Computed values

According to MACE-MPA-0+D3(BJ) (machine-learned potential), the Cd2Zn3S4Se (100) surface (space group Imm2, No. 44) (7.9 Å film) has a surface formation energy of 0.56 J/m^2. According to DFT-r2SCAN, CdIn2SnP4 (space group I-42m, No. 121) has an orientationally averaged effective hole mass (harmonic average) of 0.170 mₑ, a G_VRH of 33.23 GPa, a VRH-averaged elastic modulus E of 85.50 GPa, an elastic stiffness c11 of 95.63 GPa, an elastic stiffness c12 of 52.12 GPa and an elastic stiffness c13 of 52.74 GPa.